{"compound": "LaYRu4Si4", "space_group": "Cmmm", "method": "LAK", "remark": "doubtful: it includes the strain energy of another functional's geometry", "formation energy [eV per atom]": -0.91}